Q: What does DFT (r2SCAN) give for Mg2AgZn3 (Fmmm)?
A: The interband part of Im ε(ω) at a photon energy of 0.5 eV is 120, the interband part of Im ε(ω) at a photon energy of 0.75 eV is 71, the interband part of Im ε(ω) at a photon energy of 1 eV is 38, the interband part of Im ε(ω) at a photon energy of 1.25 eV is 21, the interband part of Im ε(ω) at a photon energy of 1.5 eV is 16 and the interband part of Im ε(ω) at a photon energy of 2 eV is 28.

Task: estimate the r2SCAN+rVV10 result for C32H32N2O4S4 (P-1).
Answer: mean atoms-in-molecules (AIM) charge on C 0.16 e, mean atoms-in-molecules (AIM) charge on H 0.03 e, mean atoms-in-molecules (AIM) charge on O -1.21 e, mean atoms-in-molecules (AIM) charge on N -1.26 e and mean atoms-in-molecules (AIM) charge on S 0.29 e

Q: What does r2SCAN+rVV10 give for C6H3KN2O4 (Cc)?
A: The energy separation between the two highest valence bands is 0.00 eV.

Q: What does DFT (r2SCAN) give for LiScPd2 (P4/mmm)?
A: The minimum lithium–palladium bond distance d_min is 2.70 Å and the minimum scandium–palladium bond distance d_min is 2.77 Å.

Q: What does DFT (r2SCAN) give for LiScNiSn (F-43m)?
A: The bulk/shear modulus ratio is 1.38, the vl is 5.62 km/s, the transverse elastic wave velocity vt is 3.41 km/s, the Debye sound velocity vD is 3.77 km/s, the θ_Debye is 450 K and the theoretical minimum κL is 1.1 W m⁻¹ K⁻¹.

Q: What does DFT (r2SCAN) give for Co8Cu (I4/mmm)?
A: The incompressibility is 205 GPa.

Q: What does r2SCAN+rVV10 give for Ba12Pd5Pt (C2/m)?
A: The elastic shear modulus is 6.0 GPa, the Young modulus is 15.9 GPa, the lateral contraction ratio ν is 0.32, the ρ is 4.89 g cm⁻³, the bulk modulus under hydrostatic loading is 13.6 GPa and the universal elastic anisotropy (AU) is 2.2.

Q: What does DFT (r2SCAN) give for AgPtF5 (C2/c)?
A: The energy separation between the two highest valence bands is 0.06 eV.